DFT (r2SCAN) predicts that Br in an interstitial position in Co9Si4B2 (space group I-42m) has a ΔV on adding one Br atom of 21.8 Å3 and a Δμ_tot of the cell upon incorporation of a single Br atom of 3.62 μ_B. DFT (r2SCAN) gives interstitial Br in SrGd2O4 (space group Pnma) (remark: with one O atom pushed out of its site) a ΔV on adding one Br atom of 30.6 Å3. DFT (r2SCAN) gives Br in an interstitial position in MgHf3N4 (space group Pm-3m) a ΔV on adding one Br atom of 28.9 Å3 and a Δμ_tot of the cell upon incorporation of a single Br atom of 0.00 μ_B. DFT (r2SCAN) gives interstitial Br in Sc3C4 (space group P4/mnc) (remark: with one C atom pushed out of its site) a ΔV on adding one Br atom of 29.6 Å3.